Simulation summary

formula	space group	functional	absorption of a small sphere in water (400 to 700 nm) [μm²/μm³]	absorption of a small sphere in water (700 to 1350 nm) [μm²/μm³]
hexagonal Pd2Mg3La	P6/mmm	DFT (r2SCAN)	28	4.1
Ba2Au4InSi3	P-4m2	DFT (r2SCAN)	21	7.2
tetragonal Au4MgCa3	P4/mmm	DFT (r2SCAN)	34	4.8
tetragonal Al3GaCu4La2	P-4m2	DFT (r2SCAN)	22	5.9